Calculated properties

Crystal, Space group, Case, Method, Remark, Workfunction [eV], measured
ordered Ta0.5Nb0.5P (100) surface, "Imm2, no. 44", thickness t = 5.0 Å, PBE, -, 4.21, -
TiRu2Cu (110) surface, "P4/mmm, no. 123", thickness t = 4.3 Å, r2SCAN, -, 4.13, -
TiTaSiGe, Pmmn, "(100) surface, 7.2 Å film", PBEsol, -, 4.10, -
ZrPtGe2 (100) surface, "Pmn2_1, no. 31", thickness t = 8.2 Å, vdW-DF-cx, -, 4.24, -
NbC, F-43m, "(110) surface, 10.2 Å film", r2SCAN, -, 3.87, NbC (Fm-3m): work function = 3.8 eV
CdNiTiTe4, "R3m, no. 160", "2D form, 1L", rev-vdW-DF2, doubtful, 4.81, -
TiNbO4 (100) surface, "P-42_1m, no. 113", thickness t = 7.0 Å, PBE, -, 4.73, -
ordered SiAs0.5P0.5, -, "Ge atom occupying an As lattice site (Ge_As) (site 2 of 3) in a sheet, 16.7% Ge substitution", SCAN, -, 5.84, -